First-principles data

Ta-Rh-Ni compound Ta$_{4}$RhNi [No. 97]
functional: MACE-MPA-0 (machine-learned potential)
frequency of the lowest Γ-point optical mode (negative values denote imaginary frequencies): 61.79 cm⁻¹

C$_{10}$H$_{6}$N$_{4}$O$_{4}$ [No. 69], at 1.5 GPa
functional: r2SCAN+D3(BJ)
remark: doubtful
frequency of the lowest Γ-point optical mode (negative values denote imaginary frequencies): 90.48 cm⁻¹

ScInPo2 [P-3m1]
functional: WC
frequency of the lowest Γ-point optical mode (negative values denote imaginary frequencies): 51.69 cm⁻¹

alpha-Ti3Au [Pm-3m]
functional: DFT (PBEsol)
frequency of the lowest Γ-point optical mode (negative values denote imaginary frequencies): 149.0 cm⁻¹